First-principles data

- beta-PtO2 in Pnnm, orthorhombic, +1.2% biaxial strain in the (001) plane: r²SCAN (remark: without LO-TO splitting) top optical phonon 690 cm⁻¹ [observed: unstrained PtO2 (α, P-3m1): highest zone-centre phonon 560 cm⁻¹ (Eg, highest of Raman-active modes only, Raman scattering)]
- NbPtS4 in P2/m, at 2 GPa: PBE+D3(BJ) volume 18.0 Å³ per atom
- orthorhombic Ba2SiO4 in Pnma, orthorhombic, at 1.5 GPa: HSE06@PBE calculated band gap 6.67 eV
- InGa3Se4 in P3m1: LDA calculated band gap 0.43 eV
- FeCoPt in Imm2, orthorhombic, +1% uniaxial strain along [010]: PBEsol volume 12.5 Å³ per atom
- K2NaBiF6 in P4/mmm, tetragonal, at 3 GPa: PBEsol volume 17.4 Å³ per atom
- zinc-blende CdTe in F-43m: PET-OMat-S (machine-learned potential) bulk modulus 34 GPa [observed: bulk modulus 42.4 GPa (cubic, 298 K)]
- NaCl-type ScSb, +1% uniaxial strain along [001]: LDA density 5.772 g/cm³, mean distance to the nearest neighbour 2.873 Å, shortest distance from Sb to its first shell of neighbours 2.873 Å, longest distance from Sb to its first shell of neighbours 2.905 Å, mean transverse strain -0.117 %
- InGa2AlO6 in R3: PBE calculated smallest direct gap 2.815 eV
- GeBi2Te4, sheet, -1.6% uniaxial strain in its plane, at right angles to a shortest lattice vector: PBE mean electron mass 0.11 electron masses
- TiRuO3 in R3c, rhombohedral, +2% uniaxial strain along [0001]: r²SCAN volume 10.3 Å³ per atom
- ZrGe2O6 in C222, orthorhombic: r²SCAN (remark: doubtful) hole mass (harmonic mean over directions) 3.536 m_e
- W2Mo2Se7Te in Cm, monoclinic, +1.5% biaxial strain in the (100) plane: r2SCAN+rVV10 energy relative to the unstrained cell 6.321 meV/atom, mean in-plane stress, positive in tension 3.112 GPa
- Co3Al in P-6m2, hexagonal: PBEsol Drude plasma energy (along c) 4.422 eV, resistivity times mean free path, ρλ (mean over directions) 9.037 10⁻¹⁶ Ω m², resistivity times mean free path, ρλ (in the basal plane) 7.400 10⁻¹⁶ Ω m², resistivity times mean free path, ρλ (along c) 16.21 10⁻¹⁶ Ω m²
- Sc3In3AlN7 in Cm, monoclinic, +3% biaxial strain in the (001) plane: r²SCAN volume 12.1 Å³ per atom
- Ba3Hg3As2P in P-6, hexagonal: PET-OMat-S (machine-learned potential) volume 29.7 Å³ per atom